Calculated properties

With DFT (PBE), we obtain for AgCs3S (space group Pm-3m) a total magnetic moment per atom of 0.00 μ_B/atom.
With rev-vdW-DF2, we obtain for ZrLi2P2 (space group P-3m1) a formation energy from the elements of -0.99 eV/atom.
With r2SCAN+rVV10, we obtain for IrTlSe2 (space group R-3m) a total magnetic moment per atom of 0.00 μ_B/atom.
With DFT (r2SCAN), we obtain for LiGaB2O5 (space group P1) an ion-clamped dielectric constant (r²SCAN) of 2.33.